1. Ga₅InAs₆ (Pm, No. 6): PBE (remark: doubtful: it includes the strain energy of another functional's geometry) E_form -0.30 eV atom⁻¹
2. LiI (P63mc): PET-MAD-S 1.6+D3(BJ) (machine-learned potential) E_form -1.58 eV atom⁻¹; vs lab value: LiI (Fm-3m): formation enthalpy -64.8 kcal/mol (single crystal, 298 K)
3. BaGe5 (Imma): WC (remark: doubtful: it includes the strain energy of another functional's geometry) E_form -0.29 eV atom⁻¹
4. ordered Ta₀.₅Nb₀.₅N (Pmc2₁, No. 26): PET-OMAD-S (machine-learned potential) E_form -0.91 eV atom⁻¹
5. ordered Sn₀.₁₂₅Ge₀.₁₂₅Si₀.₇₅C (Cm, No. 8): LAK (remark: doubtful: it includes the strain energy of another functional's geometry) E_form 0.01 eV atom⁻¹
6. HfTiSi4 (Amm2): AM05 (remark: doubtful: it includes the strain energy of another functional's geometry) E_form -0.68 eV atom⁻¹
7. ordered Sb₂Se₀.₅STe₁.₅ (Cm, No. 8): SevenNet-l3i5 (machine-learned potential) E_form -0.17 eV atom⁻¹
8. ordered HfS₁.₅Se₀.₅ (Cm, No. 8): PBE+D3(BJ) E_form -1.61 eV atom⁻¹